First-principles data

Within DFT-HSE06, a C vacancy paired with a P dopant on a C site (V_C–P_C) in 4H-silicon carbide in P6_3mc (4H polytype, charge +2, spin 1/2, on the quasi-cubic site of C and the quasi-cubic site of C, about C1 symmetry, nucleus: C with 4 Si at 1.87 to 1.89 Å, 4.96 Å from the atom with the most spin, mean of 2 alike) is found to have a principal ¹³C hyperfine value (smallest in size) of 16.0 MHz, a principal ¹³C hyperfine value (middle in size) of 16.3 MHz, a principal ¹³C hyperfine value (largest in size) of 25.3 MHz and a core-polarization part of the isotropic ¹³C hyperfine coupling of -2.75 MHz.